First-principles data

We ran ωB97X-D3(BJ) on gaseous NiCpI and found that its molecular dipole moment is 4.01 D.
When the band of the rock of NH2 bonded to Si (the higher in wavenumber of 2 such; one mode per cell) at the reacting site after the step N-H* + HfCp(NMe2)3 → N-Hf(C5H5)(NMe2)2* + HNMe2 on β-Si3N4(0001) with 6.0 NH2 and 6.0 NH per nm² (1.5 nm² cell) is calculated with rev-vdW-DF2 (remark: such values missed their lab check in r2SCAN+rVV10; the product may have lower forms), the vibrational frequency in the harmonic approximation is 932 cm⁻¹.
We ran ωB97M-V//r2SCAN+rVV10 on the reaction Mn* + 2 Hacac(g) → Mn vacancy holding 2 H + Mn(acac)2(g) at a top Mn atom (originally bonded to 5 O) on bare MnO(100) (1.35 nm² cell) (remark: r2SCAN+rVV10 missed its lab check on which materials etch) and found that its total reaction energy per atom removed is 0.11 eV.
We ran harmonic transition-state theory on rev-vdW-DF2 on dissociation of adsorbed AlH3Cl into AlH3* and Cl* on Al-terminated RuAl(100) (remark: this method missed its lab check on barriers) and found that its log₁₀ of the forward rate constant kf (s⁻¹) at 200 °C is 6.6, its log₁₀ of the forward rate constant kf (s⁻¹) at 300 °C is 7.8, its log₁₀ of the forward rate constant kf (s⁻¹) at 400 °C is 8.6 and its 300 °C reverse rate constant per site at unit coverages, log10(k/s⁻¹) is 10.1.
When an O atom (bonded to 2 In and 1 Zn; 3.34 Å from the defect) at interstitial H (charge -1; as H on metal; nearest metals Zn at 1.7 Å, In at 1.9 Å, Zn at 2.9 Å, In at 2.9 Å and In at 3.4 Å) in amorphous InGaZnO4 of low density (5.53 g/cm³) is calculated with LAK on r2SCAN geometries (remark: such values missed their lab check; a learned potential made the glass; usually not the lowest form at this charge), the electric quadrupole coupling constant C_Q of the O-17 nucleus is 2.01 MHz.
When Ga on As's site in zinc-blende GaAs [F-43m] (charge -1, spin 1/2, about C3v symmetry, nucleus: As with 4 Ga at 2.44 to 2.48 Å, 3.95 Å from the atom with the most spin, mean of 3 alike) is calculated with hybrid DFT (HSE06) (remark: the isotropic part lacks core polarization; in a test radical the isotropic part was over 25% off the all-electron value), the isotropic hyperfine coupling to arsenic-75 is 39.3 MHz and the ⁷⁵As anisotropic hyperfine constant b (A∥ = a + 2b) is 13.1 MHz.
We ran DFT (r2SCAN) on a stack of Al2O3 on In0.5Ga0.5As(110) (interface 1, the upper (110) face of In0.5Ga0.5As against Al2O3) (remark: one small model of the interface; the alloy is an ordered stand-in; the same calculation in HSE06 missed its lab check) and found that its VBO, In0.5Ga0.5As relative to a-Al2O3, Ev(In0.5Ga0.5As) − Ev(a-Al2O3) is 3.49 eV and its conduction band offset (CBO) of amorphous Al2O3 relative to In0.5Ga0.5As, positive if the amorphous Al2O3 CBM is higher is 0.69 eV.
We ran r2SCAN + T-matrix and Boltzmann transport on Cu substituting for Al in alpha-Al2O3 [No. 167] (neutral, 2 unpaired electrons, 1e20 defects/cm³, averaged over directions) (remark: this method missed its lab check; leaves out scattering by the defect's spin or reorientation) and found that its LTC at room temperature with the defect modelled solely by its mass difference ΔM is 35.3 W/mK and its phonon thermal conductivity at room temperature with defect-induced force-constant changes but no mass difference is 38.5 W/mK.
We ran scalar-relativistic r2SCAN on the B–Ca pair (neutral atoms, isolated) (lowest electronic state found, spin-unrestricted) and found that its mean-square total spin ⟨S²⟩ at a distance of 0.1 Å is 0.76, its mean-square total spin ⟨S²⟩ at a distance of 0.125 Å is 0.75, its mean-square total spin ⟨S²⟩ at a distance of 0.15 Å is 0.75, its mean-square total spin ⟨S²⟩ at a distance of 0.2 Å is 0.75, its mean-square total spin ⟨S²⟩ at a distance of 0.25 Å is 0.75 and its mean-square total spin ⟨S²⟩ at a distance of 0.3 Å is 0.75.
We ran DFT (PBEsol) on TaRhP [No. 62] (r2SCAN structure, axes b < a < c) and found that its ballistic conductance per unit area across the (111) plane is 0.488 ×10¹⁵ S/m².
We ran rev-vdW-DF2 on SiBr2Cl2/TaSi2(10-12) (Si-terminated) and found that its intra-adsorbate Cl–Si bond length is 2.04 Å and its intra-adsorbate Si–Br bond length is 2.21 Å.
When aluminum-doped HfO2, antipolar orthorhombic phase (Pbca), 6.25% of cation sites doped, 1.56% of oxygen sites vacant as compensation (clamped to the polar phase's (111) plane at +2% biaxial strain, in its own lowest orientation, one quasi-random Hf30Al2O63 cell) is calculated with r2SCAN+rVV10, the mean Bader net atomic charge on aluminum is 2.59 e, the mean Bader net atomic charge on hafnium is 2.73 e and the mean Bader net atomic charge on oxygen is -1.38 e.